Relaxed structures from a DFT study of one impact of a neutral 50 eV Ne atom on bare monoclinic HfO2(-111); incident along the normal, on a line that passes 0.80 Å from O 1.2 Å below the top and 1.59 Å from Hf 1.2 Å below the top

They can include metastable forms, forms that only their symmetry keeps from distorting, and reference structures, such as a clean host or a free molecule. Many lattices were held, and may come from another functional. Learned potentials proposed many of the starting structures, and made any amorphous part.

A slab after an impact (48 Hf, 1 Ne and 96 O atoms), relaxed in r2SCAN with the first 27 atoms held:
145
Lattice="11.8704 0 0 -4.9449 11.0328 0 0 0 26" pbc="T T F"
O 7.925 3.174 2
O 2.319 6.852 2
O -3.286 10.529 2
O 10.59 0.416 2.448
O 4.985 4.093 2.448
O -0.62 7.771 2.448
O 4.385 0.5 2.553
O -1.22 4.177 2.553
O 5.045 7.855 2.553
O 8.164 0.628 2.949
Hf 9.442 2.306 2.904
O 2.559 4.306 2.949
Hf 3.837 5.984 2.904
O -3.046 7.983 2.949
Hf -1.768 9.662 2.904
O 1.771 1.988 3.136
O 8.036 5.665 3.136
O 2.431 9.343 3.136
Hf 3.791 2.556 3.16
Hf -1.815 6.234 3.16
Hf 4.451 9.911 3.16
Hf 6.25 0.095 3.445
Hf 0.579 0.316 3.425
Hf 0.645 3.773 3.445
Hf 6.844 3.994 3.425
Hf 6.911 7.45 3.445
Hf 1.239 7.671 3.425
O 5.83 2.098 3.943
O 0.22 5.778 3.944
O 6.49 9.451 3.94
O 0.091 9.554 4.15
O -0.574 2.209 4.158
O 5.69 5.882 4.162
O 8.514 3.043 4.505
O 2.911 6.723 4.506
O -2.693 10.397 4.497
O 3.74 2.93 5.126
O -1.869 6.605 5.136
O 4.396 10.28 5.122
O 6.652 0.167 5.503
O 1.039 3.859 5.504
O 7.308 7.517 5.508
O 0.239 0.279 5.718
O 6.504 3.955 5.736
O 0.898 7.624 5.741
Hf 5.493 2.025 6.058
Hf -0.125 5.705 6.058
Hf 6.145 9.386 6.056
O 4.216 0.413 6.159
O -1.399 4.098 6.176
O 4.877 7.764 6.195
Hf -0.28 2.259 6.282
Hf 5.993 5.936 6.303
Hf 0.394 9.602 6.27
Hf 8.528 3.504 6.501
Hf 2.935 7.174 6.497
Hf -2.672 10.86 6.478
O 9.672 1.685 6.647
O -1.531 9.03 6.637
O 4.063 5.353 6.652
Hf 8.394 0.103 6.773
Hf 2.784 3.78 6.761
Hf -2.822 7.459 6.78
O 1.781 1.839 7.045
O 8.044 5.514 7.082
O 2.466 9.171 7.062
O 7.238 1.934 7.296
O 1.618 5.611 7.305
O -3.96 9.285 7.263
O 4.443 2.796 7.634
O 5.109 10.168 7.615
O -1.145 6.488 7.664
O -0.196 2.79 8.316
O 0.49 10.097 8.286
O 6.036 6.391 8.356
O -2.301 10.984 8.644
O 8.878 3.632 8.689
O 3.277 7.273 8.705
O 8.052 0.032 8.909
O 2.459 3.727 8.9
O -3.145 7.386 8.93
O 0.18 0.195 9.182
Hf 1.457 1.764 9.169
Hf 7.705 5.428 9.215
Hf 2.17 9.105 9.197
O 6.436 3.85 9.277
O 0.831 7.531 9.339
Hf 7.608 2.051 9.526
Hf 1.958 5.721 9.49
Hf -3.632 9.456 9.47
Hf 4.525 3.302 9.647
Hf -1.091 6.952 9.667
Hf 5.175 10.663 9.661
O 5.663 1.45 9.823
O 6.344 8.778 9.762
Hf -0.545 10.873 9.81
Hf -1.257 3.459 9.911
O 0.023 5.147 9.923
Hf 5.023 7.222 9.947
O 9.635 1.615 10.152
O -1.55 8.966 10.182
O 3.971 5.273 10.255
O 3.215 1.704 10.408
O 3.911 9.064 10.44
O 9.461 5.341 10.507
O 0.532 2.583 10.813
O 1.122 9.868 10.786
O 6.694 6.163 10.898
O -3.516 10.074 11.397
O 7.621 2.728 11.461
O 2.001 6.254 11.503
Ne 8.398 7.656 11.558
O 5.697 10.729 11.641
O 4.822 3.354 11.765
O -1.011 7.103 11.95
O -0.823 10.853 11.975
O 10.347 3.364 12.096
O 4.635 7.13 12.096
O 8.024 0.037 12.35
Hf 3.598 1.788 12.442
Hf -1.76 9.114 12.439
Hf 3.699 5.249 12.501
Hf -1.817 5.327 12.53
Hf 4.377 9.298 12.648
Hf 1.227 10.367 12.705
Hf 0.562 2.996 12.769
O 2.533 3.587 12.807
Hf 9.428 1.415 12.9
Hf 6.598 6.619 12.854
O 1.792 1.21 13.034
Hf 6.586 3.075 13.063
Hf 1.175 6.987 13.136
O 2.453 8.719 13.147
Hf -4.621 10.593 13.108
O 6.377 8.579 13.206
O 5.5 1.388 13.396
O 0.028 5.075 13.395
O 8.376 5.822 13.392
O 5.633 4.984 13.527
O 0.01 8.865 13.486
O -0.51 1.558 13.628
O -3.017 9.51 13.836
O 8.204 2.476 14.033
O 2.672 6.091 13.989
O 5 10.643 13.989

A slab after an impact (48 Hf, 1 Ne and 96 O atoms), relaxed in r2SCAN with the first 27 atoms held:
145
Lattice="11.8704 0 0 -4.9449 11.0328 0 0 0 26" pbc="T T F"
O 7.925 3.174 2
O 2.319 6.852 2
O -3.286 10.529 2
O 10.59 0.416 2.448
O 4.985 4.093 2.448
O -0.62 7.771 2.448
O 4.385 0.5 2.553
O -1.22 4.177 2.553
O 5.045 7.855 2.553
O 8.164 0.628 2.949
Hf 9.442 2.306 2.904
O 2.559 4.306 2.949
Hf 3.837 5.984 2.904
O -3.046 7.983 2.949
Hf -1.768 9.662 2.904
O 1.771 1.988 3.136
O 8.036 5.665 3.136
O 2.431 9.343 3.136
Hf 3.791 2.556 3.16
Hf -1.815 6.234 3.16
Hf 4.451 9.911 3.16
Hf 6.25 0.095 3.445
Hf 0.579 0.316 3.425
Hf 0.645 3.773 3.445
Hf 6.844 3.994 3.425
Hf 6.911 7.45 3.445
Hf 1.239 7.671 3.425
O 5.83 2.099 3.946
O 0.22 5.778 3.944
O 6.491 9.451 3.94
O 0.09 9.555 4.149
O -0.575 2.208 4.158
O 5.69 5.88 4.163
O 8.512 3.045 4.505
O 2.912 6.724 4.505
O -2.691 10.4 4.496
O 3.739 2.927 5.127
O -1.869 6.602 5.136
O 4.395 10.277 5.121
O 6.651 0.165 5.503
O 1.038 3.856 5.503
O 7.307 7.516 5.508
O 0.236 0.278 5.718
O 6.501 3.953 5.748
O 0.898 7.622 5.74
Hf 5.492 2.024 6.061
Hf -0.127 5.703 6.058
Hf 6.144 9.385 6.057
O 4.216 0.412 6.169
O -1.4 4.096 6.181
O 4.877 7.762 6.205
Hf -0.281 2.257 6.281
Hf 5.992 5.935 6.305
Hf 0.393 9.6 6.27
Hf 8.526 3.501 6.503
Hf 2.935 7.17 6.497
Hf -2.674 10.858 6.479
O 9.67 1.682 6.642
O 4.06 5.351 6.644
O -1.534 9.029 6.626
Hf 8.393 0.1 6.773
Hf 2.783 3.778 6.763
Hf -2.823 7.458 6.78
O 1.781 1.837 7.047
O 8.045 5.512 7.084
O 2.464 9.167 7.062
O 7.236 1.93 7.299
O 1.614 5.608 7.305
O -3.962 9.283 7.26
O 4.447 2.803 7.637
O 5.108 10.169 7.613
O -1.146 6.491 7.663
O -0.199 2.783 8.314
O 0.483 10.085 8.286
O 6.031 6.378 8.36
O -2.306 10.979 8.643
O 8.873 3.624 8.691
O 3.274 7.267 8.706
O 8.05 0.028 8.908
O 2.455 3.722 8.899
O -3.147 7.384 8.929
O 0.176 0.189 9.184
Hf 1.453 1.758 9.17
Hf 7.703 5.425 9.216
Hf 2.165 9.099 9.196
O 6.442 3.843 9.318
O 0.829 7.526 9.341
Hf 7.606 2.042 9.531
Hf 1.956 5.716 9.49
Hf -3.637 9.451 9.472
Hf 4.522 3.295 9.651
Hf -1.095 6.949 9.668
Hf 5.171 10.655 9.658
O 5.658 1.442 9.817
O 6.338 8.77 9.754
Hf -0.55 10.866 9.809
Hf -1.258 3.458 9.908
O 0.018 5.142 9.92
Hf 5.018 7.215 9.949
O 9.633 1.609 10.166
O -1.555 8.961 10.179
O 3.969 5.266 10.259
O 3.212 1.698 10.411
O 3.904 9.057 10.437
O 9.457 5.339 10.505
O 0.525 2.581 10.813
O 1.116 9.862 10.787
O 6.695 6.165 10.897
O -3.527 10.065 11.399
O 7.634 2.679 11.484
O 1.996 6.242 11.504
Ne 8.396 7.653 11.558
O 5.689 10.72 11.637
O 4.819 3.344 11.769
O -1.002 7.1 11.945
O -0.832 10.847 11.974
O 10.337 3.368 12.085
O 4.628 7.121 12.097
O 8.018 0.018 12.354
Hf 3.587 1.782 12.445
Hf -1.771 9.11 12.441
Hf 3.693 5.241 12.503
Hf -1.818 5.329 12.529
Hf 4.374 9.291 12.648
Hf 1.218 10.357 12.707
Hf 0.552 2.992 12.77
O 2.527 3.58 12.809
Hf 9.413 1.425 12.862
Hf 6.594 6.609 12.856
O 1.777 1.209 13.034
Hf 6.578 3.056 13.075
Hf 1.173 6.983 13.135
O 2.443 8.706 13.136
Hf -4.641 10.59 13.117
O 6.376 8.566 13.208
O 5.488 1.374 13.405
O 0.02 5.068 13.395
O 8.38 5.828 13.394
O 5.629 4.971 13.529
O -0.001 8.859 13.498
O -0.533 1.56 13.622
O -3.023 9.513 13.837
O 8.207 2.471 14.034
O 2.668 6.085 13.99
O 5.012 10.63 13.981
